First-principles data

r2SCAN+SOC gives a neutral Sc vacancy (site 2 of 2) in Sc8GeAs5 (I-4) (28-atom cell, from the pure elements) (remark: doubtful: it includes the strain energy of another functional's geometry) a ΔE$_{f}$ of 1.41 eV.
DFT (r2SCAN) gives Ta substituting for Zr in ZrMnGa5 (P4/mmm) (1 in 4) an electronic density of states near the Fermi level (within about 0.4 eV) of 0.389 states/eV per atom, a spin polarisation in the vicinity of the Fermi level of -3.99 %, a net spin magnetisation per cell of 9.34 Bohr magnetons and a highest spin magnetic moment among all atomic sites of 2.852 Bohr magnetons.
HISS predicts that hexagonal BaZn (P6$_{3}$/mmc) has a computed VBM–CBM gap of 0.00 eV.
r2SCAN+D4 gives monoclinic Li$_{3}$LaAt$_{6}$ (C2) a computed largest E$_{g}$ near the Fermi energy of 3.123 eV and a computed highest occupied to lowest unoccupied eigenvalue gap of 3.123 eV.
r2SCAN+D4 gives a neutral Br vacancy in trigonal Sr$_{2}$TeBr$_{2}$ (P-3m1) (supercell of 30 atoms) a computed largest E$_{g}$ near the Fermi energy of 2.361 eV and a computed highest occupied to lowest unoccupied eigenvalue gap of 0.836 eV.
DFT-LDA gives a sheet of SbSeCl (P3m1) (1 layer) (remark: doubtful) an electron affinity of 4.63 eV.
HSEsol predicts that the (110) face of tetragonal Y$_{5}$Bi$_{4}$S (I4/m) (13.6 Å thick layer) (remark: doubtful: it includes the strain energy of another functional's geometry) has a surface formation energy of 0.89 J/m^2.
DFT (PBEsol) gives Ni-site Mn in trigonal FeNi$_{2}$ (P-3m1) (1 in every 18 substituted) an electronic density of states near the Fermi level (within about 0.4 eV) of 1.155 states/eV per atom, a spin polarisation in the vicinity of the Fermi level of -31.27 %, a net spin magnetisation per cell of 36.59 Bohr magnetons and a highest spin magnetic moment among all atomic sites of 3.022 Bohr magnetons.
DFT (r2SCAN) predicts that neutral antisite Al on the Ag sublattice (next to 6 Ag, 1 Al and 7 Mg) in rhombohedral Mg$_{3}$Ag$_{4}$Al (R-3m) (32-atom simulation cell, with respect to the elemental phases) has a ΔE$_{f}$ of 0.70 eV.
mBEEF gives Zr3RuLiZn (I4/mmm) a mean atomic volume of 17.9 Å^3/atom.
PBEsol+U gives Nb-site Co in trigonal Mg$_{3}$Nb$_{6}$O$_{11}$ (P-3m1) (1 in every 12 substituted) a net spin magnetisation per cell of 2.002 Bohr magnetons and a highest spin magnetic moment among all atomic sites of 2.176 Bohr magnetons.
DFT (r2SCAN) gives orthorhombic Ga$_{5}$P$_{3}$Sb$_{2}$ (Imm2) a mean atomic volume of 23.4 Å^3/atom.
BEEF-vdW gives Al-site Ga in hexagonal Sc$_{4}$AlN$_{3}$ (P6$_{3}$/mmc) (25% Ga-doped) an electronic density of states near the Fermi level (within about 0.4 eV) of 0.260 states/eV per atom.
hybrid DFT (HSE06) predicts that a neutral B vacancy (4-fold site) in tetragonal YTaCo$_{4}$B$_{4}$ (P4/mmm) (supercell of 40 atoms) has an electronic density of states near the Fermi level (within about 0.4 eV) of 0.356 states/eV per atom.
r2SCAN+rVV10 predicts that S-site O in orthorhombic Cu$_{2}$CdGeS$_{2}$Te$_{2}$ (Fmm2) (1 in every 8 substituted) has a computed highest occupied to lowest unoccupied eigenvalue gap of 0.103 eV.
GW (G0W0@r2SCAN) gives MgAgCl3 (R-3) a computed largest E$_{g}$ near the Fermi energy of 5.269 eV and a computed highest occupied to lowest unoccupied eigenvalue gap of 5.269 eV.